Computed values

compound & symmetry & functional & surface energy per unit area [J m-2] \\
\hline
Mo2IrB2(221) & Pnnm & r2SCAN meta-GGA & 2.5 \\